[RPBE//rev-vdW-DF2] the reaction CH2C(O)CHCHCHCH* + O* → CH2C(O)CHCCHCH* + OH* on Rh(111): activation barrier from the separately adsorbed reactants = 1.62 eV